{"compound": "AuLaOSe", "space_group": "Cmme", "method": "r2SCAN", "theoretical band gap [eV]": 1.1}
{"compound": "Al4RuTbGe2", "space_group": "R-3m", "method": "r2SCAN", "remark": "4f levels left out", "theoretical band gap [eV]": 0.0}
{"compound": "IrCo3Ta2", "space_group": "P-3m1", "method": "PBE", "largest atom-resolved magnetic moment [μB]": 0.82, "saturation magnetization [T]": 0.00, "absolute spin polarisation at the Fermi level [%]": 0.0, "FM stabilisation energy against the most favourable competing order [meV per magnetic atom]": -5}
{"compound": "ZrHf2O6", "space_group": "P42/nmc", "method": "r2SCAN", "formation energy [eV atom⁻¹]": -3.7}
{"compound": "GaFeN2", "space_group": "I-42d", "method": "r2SCAN", "formation energy [eV atom⁻¹]": -0.3}
{"compound": "Bi2Sr2O5", "space_group": "P21/m", "method": "HSE06", "theoretical minimum direct energy gap [eV]": 3.34, "density [g/cm3]": 6.47, "energy above the convex hull of competing phases [meV/atom]": -29, "experiment": "Bi2Sr2O5 (phase not stated): density 6.628 g/cm³ (from XRD lattice parameters)"}
{"compound": "V2Cs2HF5", "space_group": "Amm2", "method": "r²SCAN+U", "cell volume per atom [Å³/atom]": 18}
{"compound": "caesium calcium chloride", "space_group": "R-3c", "method": "r²SCAN+rVV10", "cell volume per atom [Å³/atom]": 31}
{"compound": "antiperovskite InSc3B", "space_group": "Pm-3m", "method": "r2SCAN", "magnetic moment [μB/atom]": 0.0}
{"compound": "FeK2O3", "space_group": "C2/c", "method": "r2SCAN", "cell volume per atom [Å³/atom]": 15}
{"compound": "Ag2ScInS4", "space_group": "P3m1", "method": "r²SCAN+rVV10", "cell volume per atom [Å³/atom]": 21}
{"compound": "MgLiRbS2", "space_group": "I-4m2", "method": "PBE", "formation energy [eV atom⁻¹]": -1.4}